Computed values

O interstitial in low-density amorphous InGaZnO4 (5.24 g/cm³), at a site where it rests at charge 0 as a peroxide ion, with O bonded to Ga at 1.93 Å, Zn at 2.25 Å, In at 2.48 Å, and O bonded to Zn at 2.11 Å, In at 2.15 Å, Zn at 2.38 Å by DD-PBE0 (remark: a learned potential made the glass; not checked against measurements, and a related check on crystals missed; a single hole may be bound too weakly; one site in one model; includes a lasting rearrangement of the glass; a lower form of another sort isn't counted) → (−1/−2) charge transition level below the CBM 2.30 eV, (−1/−2) charge transition level above the VBM 1.61 eV
amorphous indium gallium tin oxide (In:Ga:Sn = 4:1:1 in atomic ratio) with interstitial hydrogen, number of atoms: 155, sample index: 3 by DFT-HSE06 (remark: a learned potential made the glass; not checked against measurements; the RPA puts such levels lower in energy) → Ec − E(+1/-1) between the ground-state sites of the two charge states (q = -1: hydride only) -1.37 eV, thermodynamic (+1/-1) level measured downwards from the conduction band minimum, with the site optimized separately for each charge state -0.67 eV
H at an interstitial site in amorphous In-Hf oxide (In:Hf = 5:1 at. ratio), site-averaged by HSE06 (relaxed in HSE06) (remark: a learned potential made the glass; not checked against measurements; the RPA puts such levels lower in energy; some of its traps are shallow in r2SCAN, and may ionise in a larger cell) → (+1/−1) charge transition level below the CBM -0.63 eV, thermodynamic transition level ε(+1/-1) measured downwards from the CBM, after any downhill hop in each charge state -0.59 eV
2H-MoS2 (P63/mmc), Pb on Mo's site by DFT-HSE06 (remark: spin-orbit coupling matters here, and is left out) → (−1/−2) charge transition level below the CBM 0.38 eV
amorphous indium gallium zinc oxide (In:Ga:Zn = 2:3:1 in atomic ratio) with interstitial oxygen, site hosting a peroxide anion at net defect charge 0, cation–O distances 1.97 Å (Ga), 2.33 and 2.57 Å (both In) for one atom, 2.28 and 2.43 Å (both In) for the other by DFT-HSE06 (remark: a learned potential made the glass; not checked against measurements, and a related check on crystals missed; the RPA puts such levels lower in energy; one site in one model) → (0/−2) charge transition level below the CBM 1.19 eV
interstitial H in amorphous In-W oxide (In:W = 14:1), 156-atom sample no. 6 by DFT-HSE06 (remark: a learned potential made the glass; not checked against measurements; the RPA puts such levels lower in energy) → Ec − E(+1/-1) between the ground-state sites of the two charge states (q = -1: hydride only) -1.26 eV, thermodynamic (+1/-1) level measured downwards from the conduction band minimum, with the site optimized separately for each charge state -1.00 eV
amorphous indium aluminum zinc oxide (In:Al:Zn = 3:1:2 in atomic ratio) with interstitial hydrogen, site-averaged by HSE06 (relaxed in HSE06) (remark: a learned potential made the glass; not checked against measurements; the RPA puts such levels lower in energy) → charge transition level ε(+1/-1) below the CBM with the -1 state restricted to the hydride -0.87 eV
V_O in amorphous In-Ga-Zn-O (In:Ga:Zn = 3:2:1 at. ratio), number of atoms: 174, sample index: 6 by DFT-HSE06 (remark: a learned potential made the glass; not checked against measurements; the RPA puts such levels lower in energy) → thermodynamic (+2/0) level measured downwards from the conduction band minimum, with the site optimized separately for each charge state -0.48 eV
Cl on O's site in amorphous Ga2O3, mean over sites by HISS (remark: a learned potential made the glass; not checked against measurements) → (+1/−1) charge transition level below the CBM 0.35 eV
an O vacancy in amorphous In-Ga oxide (In:Ga = 1:2), 180-atom sample no. 3 by HISS (remark: a learned potential made the glass; not checked against measurements) → thermodynamic (+2/0) level measured downwards from the conduction band minimum, with the site optimized separately for each charge state 0.09 eV
O-site N in amorphous Ga-Zn mixed oxide ([Ga]:[Zn] = 1:1), on a host O site, original nearest neighbours Ga (1.85 Å), Ga (1.89 Å) and Zn (1.97 Å) by DD-PBE0 (remark: a learned potential made the glass; not checked against measurements, and a related check on crystals missed; a single hole may be bound too weakly; one site in one model; includes a lasting rearrangement of the glass) → (0/−1) charge transition level below the CBM 2.09 eV, (0/−1) charge transition level above the VBM 2.01 eV
Cl on O's site in amorphous Ga-Zn oxide (Ga:Zn = 1:2), at an O site originally bonded to Ga at 1.85 Å, Zn at 2.01 Å, Zn at 2.01 Å, Zn at 2.10 Å by DFT-r2SCAN (remark: a learned potential made the glass; not checked against measurements; one site in one model; one of its charges may have a lower form; may include the glass's own relaxation; the ion has left its site, so it's more like an interstitial near a neutral vacancy; includes a lasting rearrangement of the glass) → (+1/−1) charge transition level below the CBM -0.33 eV
O at an interstitial site in amorphous In-Ga oxide (In:Ga = 2:1 at. ratio), site hosting a peroxide anion at net defect charge 0, cation–O distances 2.07 Å (Ga), 2.31 and 2.55 Å (both In) for one atom, 2.14 and 2.19 Å (both In) for the other by HSE06 (relaxed in HSE06) (remark: a learned potential made the glass; not checked against measurements, and a related check on crystals missed; one site in one model) → (0/−1) charge transition level below the CBM 0.37 eV, (0/−1) charge transition level above the VBM 2.18 eV
interstitial O in amorphous In-Ga-Zn oxide (In:Ga:Zn = 1:4:1), at a site where it rests at charge 0 as a peroxide ion, with O bonded to Ga at 1.94 Å, In at 2.22 Å, and O bonded to Ga at 1.93 Å, Ga at 2.27 Å by DFT-HSE06 (remark: a learned potential made the glass; not checked against measurements, and a related check on crystals missed; a single hole may be bound too weakly; one site in one model; a lower form of another sort isn't counted) → (0/−1) charge transition level below the CBM 1.38 eV, (−1/−2) charge transition level below the CBM 1.98 eV, (0/−1) charge transition level above the VBM 1.71 eV, (−1/−2) charge transition level above the VBM 1.11 eV
interstitial O in amorphous In-Ga-Zn oxide (In:Ga:Zn = 1:2:1), at a site where it rests at charge 0 as a peroxide ion, with O bonded to Ga at 1.91 Å, Zn at 1.94 Å, and O bonded to Ga at 1.87 Å by HISS (remark: a learned potential made the glass; not checked against measurements, and a related check on crystals missed; a single hole may be bound too weakly; one site in one model; includes a lasting rearrangement of the glass) → (−1/−2) charge transition level below the CBM 2.05 eV, (−1/−2) charge transition level above the VBM 1.69 eV
substitutional chlorine impurity (Cl_O) in amorphous In-Ga-Zn-O of composition In:Ga:Zn = 1:1:2, on the oxygen site formerly bound to indium at 2.04 and 2.17 Å and to zinc at 2.07 and 2.10 Å by DFT-r2SCAN (remark: a learned potential made the glass; not checked against measurements; one site in one model; one of its charges may have a lower form; includes a lasting rearrangement of the glass; in a larger cell the conduction band may take its electrons) → (+1/−1) charge transition level below the CBM -0.81 eV
ferroelectric LiNbO3 (R3c), interstitial Mg by DFT-HSE06 (remark: a lower state may be missing; the host's gap is unsure; the guest may have taken a host atom's site; this method missed its lab check) → (+2/+1) charge transition level below the CBM 0.53 eV
H at an interstitial site in amorphous In-Ge oxide (In:Ge = 5:1 at. ratio), sample average by DFT-r2SCAN (remark: a learned potential made the glass; not checked against measurements; the RPA puts such levels lower in energy; some of its traps are shallow in r2SCAN, and may ionise in a larger cell) → thermodynamic (+1/-1) level measured downwards from the conduction band minimum, with the site optimized separately for each charge state -0.94 eV
interstitial H in amorphous In2O3 (in cells of 150 atoms), mean over samples by HISS (remark: a learned potential made the glass; not checked against measurements) → Ec − E(+1/-1) between the ground-state sites of the two charge states (q = -1: hydride only) -1.13 eV
interstitial H in amorphous In-Sn-Zn oxide (In:Sn:Zn = 3:1:2), mean over sites by HSE06 (relaxed in HSE06) (remark: a learned potential made the glass; not checked against measurements; the RPA puts such levels lower in energy) → charge transition level ε(+1/-1) below the CBM with the -1 state restricted to the hydride -1.19 eV
an O vacancy in amorphous In-Sn oxide (In:Sn = 1:1), mean over 5 sites with 2 In + 1 Sn around the O site by DFT-HSE06 (remark: a learned potential made the glass; not checked against measurements; the RPA puts such levels lower in energy; some of its traps are shallow in r2SCAN, and may ionise in a larger cell) → thermodynamic transition level ε(+2/0) measured downwards from the CBM, after any downhill hop in each charge state -0.43 eV
O-site F in amorphous In-Zn mixed oxide ([In]:[Zn] = 2:1), at an O site with original In–O bond lengths of 2.05, 2.11 and 2.13 Å by HISS (remark: a learned potential made the glass; not checked against measurements; one site in one model; one of its charges may have a lower form; includes a lasting rearrangement of the glass) → (+1/−1) charge transition level below the CBM -0.33 eV
H at an interstitial site in amorphous In-Mg oxide (In:Mg = 5:1 at. ratio), number of atoms: 145, sample index: 3 by DFT-HSE06 (remark: a learned potential made the glass; not checked against measurements; the RPA puts such levels lower in energy) → Ec − E(+1/-1) between the ground-state sites of the two charge states (q = -1: hydride only) -1.36 eV, thermodynamic (+1/-1) level measured downwards from the conduction band minimum, with the site optimized separately for each charge state -1.06 eV
ferroelectric LiO3Ta, In-on-Li substitution by DD-RSH-CAM → (+2/0) charge transition level below the CBM 0.62 eV